Simulation summary

We ran r2SCAN+D3(BJ)-ATM on Mo3W5N8 (C2/m) (remark: doubtful: it includes the strain energy of another functional's geometry) and found that its ΔE_mix vs. P63/mmc MoN and P63/mmc WN is 3.560 meV per atom.